According to r2SCAN+rVV10, the reaction O-Ga(NMe2)2* + H → O-Ga(NMe2)* + HNMe2 (ligand's removal by a hydrogen atom; following O-H* + Ga(NMe2)3 → O-Ga(NMe2)2* + HNMe2; the grafted Ga is bonded to one O and one OH of the surface) on hydroxylated α-cristobalite SiO₂(101) with 4.9 single silanols per nm² (1.63 nm² cell) (remark: not checked against measurements) has a reactant adsorption energy (negative if bound) of -0.11 eV, an E(separated products) − E(separated reactants) of -0.80 eV, a product-complex energy relative to the separated reactants (products adsorbed, not yet desorbed) of -1.76 eV and a desorption energy of the gaseous product of 0.96 eV.
According to HSE06-D3(BJ)//r2SCAN+rVV10, the reaction Ga(CH3)3(g) → Ga(CH3)2* + CH3* (dissociative adsorption) at neighbouring atoms of two dimers in one row (bare Si and bare Si) on hydrogen-passivated (2×1) reconstruction of the silicon (001) surface, outside the reaction site (2.36 nm² cell) (remark: not checked against measurements) has a reactant adsorption energy (negative if bound) of -0.82 eV and a reaction energy from separated reactants to product of -3.16 eV.